{"formula": "Ti6Ge2Si", "sg": "#157", "xc": "r2SCAN meta-GGA", "lattice constant a [Å]": 6.887, "lattice constant c [Å]": 3.515}
{"formula": "ordered MgS0.5Se0.5(100) surface", "sg": "#59", "case": "3.8 Å film", "xc": "HSE06@PBE", "ionization energy [eV]": 6.05}
{"formula": "SrAg2GaSi", "sg": "#107", "xc": "SOGGA", "density of states within about 0.2 eV of the Fermi level [states/eV per atom]": 0.382}
{"formula": "Ag3Al(11-20) surface", "sg": "#187", "case": "8.7 Å film", "xc": "r2SCAN+SOC", "remark": "doubtful", "work function [eV]": 4.28}